Simulation summary

Task: estimate the dielectric-dependent range-separated hybrid r2SCAN result for W on Mo's site beside a vacancy of Se in free-standing monolayer 2H-MoSe2.
Answer: favoured charge state q for EF in the middle of the gap 0.00 e, maximum stable charge state 0.00 e and most negative thermodynamically stable charge -1 e

Task: estimate the rev-vdW-DF2 result for Hf substitutional at the Mo site of freestanding single-layer 2H-MoTe2.
Answer: favoured charge state q for EF in the middle of the gap -1 e